First-principles data

Sr2AlNbO6 (Fm-3m) / DFT-r2SCAN / electronic permittivity by r2SCAN: 4.24
orthorhombic TaWMo (Fmm2, No. 42) / r2SCAN+rVV10 / energy of formation: -0.1 eV per atom